{"formula": "Al4HfC4", "sg": "P-3m1, trigonal", "case": "gap: HSE06", "xc": "r2SCAN, with independent particles", "thickness for an optical density of 3 at 193 nm [nm]": 51, "film's refractive index n at 193 nm": 2.59, "film's extinction coefficient k at 193 nm": 2.01}